DFT results

amorphous gallium zinc oxide with an atomic Ga:Zn ratio of 1:1, O atom (bonded to 1 Ga and 2 Zn; 3.28 Å from the defect) at an O vacancy holding two H (charge +2; as one H on metal and a hydroxyl; the missing O was bonded to 2 Ga and 1 Zn; nearest metals Zn at 1.7 Å, Ga at 1.8 Å, Ga at 3.0 Å, Ga at 3.1 Å and Ga at 3.6 Å) by LAK on r2SCAN geometries (remark: such values missed their lab check; a learned potential made the glass; includes a lasting rearrangement of the glass) -> quadrupole coupling C_Q of ¹⁷O 3.77 MHz
amorphous In-Zn oxide (In:Zn = 5:1), O atom (bonded to 3 In; 3.52 Å from the defect) at an O vacancy (charge +2; the missing O was bonded to 2 In and 1 Zn; nearest metals Zn at 2.3 Å, In at 2.3 Å, In at 2.5 Å, Zn at 3.0 Å and Zn at 3.1 Å) by DFT-r2SCAN (remark: such values missed their lab check; a learned potential made the glass) -> quadrupole coupling C_Q of ¹⁷O 4.97 MHz, field-gradient asymmetry η 0.60